Computed values

compound	symmetry	system	theory	ω at 50% κ_ph accumulation [1/cm]	ω at 90% κ_ph accumulation [1/cm]
SrCaMgAsP	Cmc2_1	temperature: 600 K	r2SCAN+rVV10	50	158
MgCdSe2	I-42d	at 300 K	r2SCAN+rVV10	29	78
Sr5Bi3F	I4/mcm	temperature: 300 K	r2SCAN+rVV10	29	102
Li8CeO6	R-3	temperature: 300 K	DFT-r2SCAN	65	169
Al2CrS4	I-4	temperature: 600 K	DFT-r2SCAN	52	136
InSiTe	R-3m	temperature: 300 K	r2SCAN+rVV10	49	184
CdGaSbTe	R3m	at 600 K	r2SCAN+rVV10	39	84
CuCo4InSe8	F-43m	temperature: 600 K	DFT-r2SCAN	45	110
Al5C3N	P6_3/mmc	temperature: 600 K	DFT-r2SCAN	183	440
InSi23	Pm-3n	at 300 K	DFT-r2SCAN	84	228
SrCaCo(PO4)2	P-1	temperature: 600 K	r2SCAN+U	52	217
Cu2ZnSiS4	Pc	at 300 K	DFT-r2SCAN	42	62
BiIn2Se4I	Pnma	temperature: 300 K	r2SCAN+rVV10	24	67
Fe2SeS	P4mm	temperature: 300 K	r2SCAN+rVV10	47	121
KMoO2(AsO4)	Pnma	temperature: 300 K	DFT-r2SCAN	77	313
BaYCuFeO5	P4mm	at 300 K	r2SCAN+U	69	284